First-principles data

compound  space group  case  method  result
W3Ti4MoSi8  Pm  -0.8% biaxial strain in the (010) plane  DFT-r2SCAN  longest center-to-vertex distance in the W coordination polyhedron 2.612 Å; lattice strain perpendicular to the (010) planes 0.822 %
orthorhombic ordered W0.25Mo0.75S2  Pmm2, orthorhombic  (010) biaxial strain, ε = +0.75%  r2SCAN+D3(BJ)  longest center-to-vertex distance in the W coordination polyhedron 2.409 Å; lattice strain perpendicular to the (010) planes -0.282 %
TaW6  C2/m  -1.2% biaxial strain in the (001) plane  DFT-r2SCAN  longest center-to-vertex distance in the W coordination polyhedron 2.781 Å; lattice strain perpendicular to the (001) planes 0.968 %
monoclinic ordered WS1.25Te0.75  Cm, monoclinic  (100) biaxial strain, ε = -2.4%  PBE+D3(BJ)  longest center-to-vertex distance in the W coordination polyhedron 2.723 Å; lattice strain perpendicular to the (100) planes 0.994 %